Simulation summary

r2SCAN+U run on CrLiO4Tc (Cmc21) finished: net magnetization = 0.43 Bohr magnetons per atom